First-principles data

hybrid DFT (HSE06) run on MgZn6Se7 (magnesium zinc selenide) (No. 160), Va_Se⁰ (site 2 of 7), 42-atom cell, chemical potentials of the pure elements (remark: doubtful: it includes the strain energy of another functional's geometry) finished: formation energy = 3.74 eV
BEEF-vdW run on (0001)-oriented intermetallic Pt3Zn2 surface (No. 166), d_slab = 10.6 Å (remark: doubtful: it includes the strain energy of another functional's geometry) finished: surface energy = 1.04 J/m2
TM run on Pb5S4Se4Sn3 (No. 25), In_Sn (site 3 of 3), 1 out of 6 (remark: doubtful: it includes the strain energy of another functional's geometry) finished: substitution energy = 0.25 eV
PET-OMat-S+D3(BJ) (machine-learned potential) run on Ag2HgI4 (silver mercury iodide) (No. 82), Va_Hg⁰, 35-atom cell, chemical potentials of the pure elements finished: formation energy = 1.74 eV
PBEsol+DMFT run on V2CoNiSi2 (vanadium cobalt nickel silicide) (No. 166), (11-20) facet, d_slab = 3.8 Å finished: largest lasting moment of a d shell in the paramagnet = 2.038 μB, largest instantaneous moment of a d shell = 2.695 μB
PBEsol+DMFT run on intermetallic Fe7Ni2, slab model of the (0001) surface, approximately 7 Å thick, {111} in cubic notation, with manganese replacing the outermost iron finished: largest lasting moment of a d shell in the paramagnet = 3.902 μB, largest instantaneous moment of a d shell = 3.990 μB
DFT-PBEsol run on (11-20)-oriented intermetallic AgInSn surface (No. 160), d_slab = 6.7 Å finished: work function = 4.24 eV
MS0 run on SrZrO3 (Pnma) finished: onset of strong absorption (10 per μm) = 4.801 eV, reflectance at 589 nm = 12.61 %, refractive index at 589 nm = 2.101, extinction coefficient at 589 nm = 0.000, refractive index at 193 nm = 2.425, extinction coefficient at 193 nm = 1.054
DFT (r2SCAN) run on Sr2AgCu3P4 (strontium silver copper phosphide) (No. 115), Cu_P⁰ (site 1 of 3), 30-atom cell, chemical potentials of the pure elements finished: formation energy = 0.31 eV
rVV10 run on CaGe3S4 (No. 6), H_i⁰, 32 atoms/cell finished: theoretical gap between filled and empty levels = 0.000 eV
DFT-PBEsol run on LaBiFe2O6 (R32) (remark: doubtful: the cell and its end members may not have kept one structure) finished: energy of mixing from LaFeO3 and BiFeO3 in the R-3c structure = -2.251 meV/atom
hybrid DFT (HSE06) run on Ag2BeSeSiTe3 (No. 1) finished: density = 5.589 g/cm³, mean distance to the nearest neighbour = 2.443 Å, lattice constant a = 6.126 Å, lattice constant b = 6.231 Å, lattice constant c = 7.009 Å, mean distance from Te to its 4 nearest neighbours = 2.639 Å